Q: What does evGW0@r2SCAN give for Se_As in K2SiAs2 in No. 72 (on 1 of 12 sublattice sites) (remark: doubtful)?
A: The computed widest gap in the density of states around E_F is 1.052 eV.

Task: estimate the PBEsol+DMFT result for the (100) surface of MoMn2B4 in No. 71 (t_film = 7.5 Å).
Answer: max. long-lived d moment (PM state) 2.821 μB and largest instantaneous d-shell moment m_inst 3.139 μB

Task: estimate the r²SCAN result for Ba2CaB2S6 in No. 12.
Answer: hole conductivity effective mass (directional harmonic mean) 0.731 m_e

Task: estimate the LDA result for a neutral Au-on-Hf antisite in Hf3AuN in Pm-3m (40-atom cell).
Answer: density of states within about 0.4 eV of the Fermi energy 0.561 states/eV per atom

Task: estimate the MS0 result for ordered Hf0.5Zr2.5PAs in No. 8 (remark: doubtful: it includes the strain energy of another functional's geometry).
Answer: heat of formation -1.0 eV atom⁻¹

Task: estimate the SG4 result for neutral Cu_Al (site 4 of 4) in CuAl7 in No. 123 (aluminum-rich, 32 atoms/cell) (remark: doubtful: it includes the strain energy of another functional's geometry).
Answer: defect formation energy -0.2 eV

Task: estimate the r2SCAN+rVV10 result for CaSnCd2O4 in Pmm2.
Answer: computed energy gap 1.3 eV

Task: estimate the r2SCAN+D3(BJ) result for P substituting for O (next to 2 Cu) in Ca2CuO3 in Immm (1 in 15) (remark: doubtful: the average over energy may be far from the value at the Fermi level itself, and can even change the other way).
Answer: density of states within about 0.4 eV of the Fermi energy 0.198 states/eV per atom